TiSiC2 [P63mc]
functional: PET-OMAD-S (machine-learned potential)
Voigt–Reuss–Hill shear modulus: 78.53 GPa
E_VRH: 205.6 GPa
elastic modulus C11: 318.6 GPa
elastic modulus C12: 114.1 GPa
elastic modulus C13: 103.3 GPa
elastic modulus C33: 336.8 GPa

WSSe, 2D form, +2% biaxial strain in its plane
functional: DFT-HSE06
remark: doubtful
electron affinity χ: 4.35 eV

gamma'-MoC [P63/mmc]
functional: DFT (LDA)
atomic volume: 10.1 A^3/atom

defect chalcopyrite Al2HgTe4, at 4 GPa
functional: DFT-PBE
atomic volume: 30.1 A^3/atom